Calculated properties

According to RPBE, KBiNb$_2$O$_6$ [P4/mmm] (at 10 GPa) has a density of states within about 0.2 eV of the Fermi level of 0.400 states/eV per atom.
At the PBEsol+SOC level, L12 Cu$_3$Au [Pm-3m] shows a density of states within about 0.2 eV of the Fermi level of 0.295 states/eV per atom and a mean Fermi velocity of 7.766 10⁵ m/s.
According to DFT (PBE), Sr$_3$Ni$_2$O$_5$ [Immm] ((100) in-plane biaxial strain of +1.2%) has a density of states within about 0.2 eV of the Fermi level of 0.498 states/eV per atom, a spin polarisation near the Fermi level of -61.05 %, a largest spin moment on one atom of 0.337 μB, an energy relative to the unstrained cell of 3.038 meV/atom and a mean in-plane stress, positive in tension of 2.925 GPa.
At the DFT (PBE) level, In$_6$Sn [C2/m] ((001) in-plane biaxial strain of -1.5%) (remark: doubtful: the k-mesh, or the interpolation on it, may be too coarse) shows a density of states within about 0.2 eV of the Fermi level of 0.442 states/eV per atom.